Compound; Symmetry; Method; Remark; Result
Ba3Mg2Cu2P4; P-3m1; r²SCAN; -; "electronic contribution to the dielectric constant 9.40; ionic dielectric constant ε_ion 8.22; refractive index (RI) 3.07; Δn 0.347; sub-gap reflectivity R 0.258; αe 46.7 Å³ per formula unit"
U3SrK4O12; No. 229; HSE06; -; "electronic contribution to the dielectric constant 3.69; refractive index (RI) 1.92; Δn 0.000; sub-gap reflectivity R 0.099; αe 37.2 Å³ per formula unit"
Hf3ZrO8; P-1; HSE06; -; "electronic contribution to the dielectric constant 4.34; refractive index (RI) 2.08; Δn 0.078; sub-gap reflectivity R 0.123; αe 17.5 Å³ per formula unit"
Bi4Ba7O; No. 12; HSE06; -; "electronic contribution to the dielectric constant 7.44; refractive index (RI) 2.73; Δn 0.095; sub-gap reflectivity R 0.215; αe 85.4 Å³ per formula unit"
ScGaO3; R-3; HSE06; -; "electronic contribution to the dielectric constant 3.99; refractive index (RI) 2.00; Δn 0.053; sub-gap reflectivity R 0.111; αe 6.34 Å³ per formula unit"
SnBa4Te5; No. 79; r2SCAN and r2SCAN+rVV10; -; "electronic contribution to the dielectric constant 6.59; ionic dielectric constant ε_ion 15.5; refractive index (RI) 2.57; Δn 0.064; sub-gap reflectivity R 0.193; αe 64.4 Å³ per formula unit"
Mg6Sn2Si; Immm; r²SCAN; -; "electronic contribution to the dielectric constant 14.5; ionic dielectric constant ε_ion 7.06; refractive index (RI) 3.81; Δn 0.018; sub-gap reflectivity R 0.341; αe 42.5 Å³ per formula unit"
Ti3Sm2BaO10; No. 63; r²SCAN; has imaginary modes; "electronic contribution to the dielectric constant 4.93; refractive index (RI) 2.22; Δn 0.095; sub-gap reflectivity R 0.143; αe 28.0 Å³ per formula unit; highest polar longitudinal optical phonon frequency 878 cm-1"